{"compound": "methylated amorphous SiO2 (a model of SiOCH), with 2.8 Si-CH3 and 1.4 OH per nm²", "system": "reaction O-H* + CoCp2 → O-Co(C5H5)* + CpH (CoCp2 = bis(cyclopentadienyl)cobalt) at a full inhibitor layer of (dimethylamino)trimethylsilane (bound by SiMe3(NMe2) + H* → SiC3H9* + C2H7N; 0.7 per nm²), 1.45 nm² cell, gas at 10 Pa", "method": "transition-state theory on r²SCAN+rVV10", "remark": "not checked against measurements; one patch of a glass that a learned potential made; the slab may have a lower form; with estimated vibrations", "common logarithm of k_des in s⁻¹ for the volatile product at 250 °C": 8.3, "log10 of the reactive sticking probability at 250 °C": -15.0}